Simulation summary

gallium mononitride, gallium-site scandium, uncharged
functional: r2SCAN
on-site force constant of Sc (softest direction): 18.1 eV/Å²
on-site force constant of Sc (intermediate direction): 21.3 eV/Å²
on-site force constant of Sc (stiffest direction): 21.3 eV/Å²